Calculated properties

| Compound | Space group | Theory | Static εr |
|---|---|---|---|
| CsNaLi₂Te₂ | P4mm | DFT (PBEsol) | 8.9 |